Calculated properties

At the r2SCAN ΔSCF on r2SCAN+rVV10 geometries level, a Ti atom (in Cl3Ti; bonded to 3 Cl, and to 2 Si and 2 Ti of the surface) of reacted TiCl4 (split into Cl3Ti (on Si and Ti) and Cl (on Ti)) on bare TiSi2 (001) substrate (C54 phase) (adsorption density 0.64 nm⁻²) (remark: its lab check passed, but had no case like this; the thin slab distorts; the surface is metastable, as it has a lower form; other products may be lower; less sure for a transition metal in a compound) shows a Ti 2p3/2 BE shift from the substrate signal of 1.05 eV, an initial-state contribution to the Ti 2p3/2 core-level shift relative to the substrate peak of 1.41 eV and a Ti 2p3/2 core-level shift from the substrate line (final-state part only) of -0.36 eV. According to RPBE ΔSCF on r2SCAN+rVV10 geometries, a surface Ti atom (bonded to 5 N, and to C of the adsorbate; 0.1 Å above the adsorbate-free surface's top heavy atom) beside intact adsorbed butanal on pristine TiN(100) (adsorption density 0.86 nm⁻²) (remark: its lab check passed, but had no case like this) has a Ti 2p3/2 BE shift from the substrate signal of 0.17 eV.